Simulation summary

- Ca3Ni4Ga4 [I-43m], (211) surface, ending in Ga over 2 Ga: r2SCAN E_vac − EF 3.63 eV
- ordered Bi2Te2.5Se0.5(100) slab [C2/m], top layer half a layer of TeSe, then Bi: r2SCAN+rVV10 E_vac − EF 4.50 eV
- Y4C5(100) slab [Pbam], top layer Y, then C: r2SCAN E_vac − EF 3.39 eV
- Ba4TiRu3O12 [R-3m], (10-11) surface, ending in Ti over Ba: r2SCAN E_vac − EF 3.14 eV
- YIr3 [R-3m], (0001) surface, ending in Y over 3 Ir: r2SCAN E_vac − EF 2.17 eV
- ordered Hf0.5Ti0.5As(10-11) slab [P63mc], top layer Ti, then As: r2SCAN E_vac − EF 3.33 eV
- HgIn4Te3(100) slab [Pmn21], top layer half a layer of In, then 2 Te: r2SCAN+rVV10 E_vac − EF 5.01 eV
- Sc4Ir7Ge6(110) slab [Im-3m], top layer Sc2IrGe2, then 2 Ir: r2SCAN E_vac − EF 3.68 eV